DFT results

compound; symmetry; case; theory; remark; defect formation enthalpy ΔH_f [eV]
Hf2VPtN; P4/mmm; neutral Hf-on-V antisite, 30-atom cell, from the pure elements; r²SCAN; -; -0.3
CaMnNiP2; I-4m2; neutral vacant P site (Va(P)), 25-atom cell, μ_i = μ_i(pure element); r²SCAN; doubtful: it relaxed to a cell whose proportions differ from the given one's by over 8%; 1.2